Computed values

crystal  space group  theory  result
CeSI  Pbca, No. 61  r²SCAN+rVV10  hole effective mass along the c axis 32 m0; mh* (∥ a) 39 m0
LiLa2TaO6  P21/c  DFT (r2SCAN)  effective hole mass along a direction tilted 16° from the c axis 3.1 m0; hole effective mass along the b axis 4.5 m0; m* of holes at 16° from the normal to (100) 6.4 m0
Ba₂Ca(HPO₄)₂(H₂PO₄)₂  P2₁/c, No. 14  DFT (r2SCAN)  valence-band hole effective mass at an angle of 2° to a 6.0 m0; valence-band hole effective mass at an angle of 2° to the reciprocal axis c* 44 m0
CsLiTlBr₃  P2₁/m, No. 11  r²SCAN+rVV10  hole effective mass along the b axis 3.3 m0; hole effective mass along a direction 15° from [101] 5.2 m0; hole effective mass along a direction 17° from [10−1] 19 m0
HP-KB₃O₅  -  DFT (r2SCAN)  hole effective mass along the c axis 2.9 m0; mh* normal to the bc plane 8.1 m0; hole effective mass along the b axis 14 m0
SmPaSe₄  C2/m, No. 12  r²SCAN+rVV10  valence-band hole effective mass at an angle of 2° to the reciprocal axis c* 0.39 m0; hole effective mass along the b axis 0.58 m0; valence-band hole effective mass at an angle of 2° to a 1.6 m0
GeHSe  Immm, No. 71  r²SCAN+rVV10  mh* (∥ a) 0.064 m0; hole effective mass along the b axis 0.12 m0; hole effective mass along the c axis 13 m0
YBr4  C2/m  r²SCAN+rVV10  hole effective mass along [10−1] 7.5 m0; hole effective mass along a direction 13° from [101] 21 m0; hole effective mass along the b axis 43 m0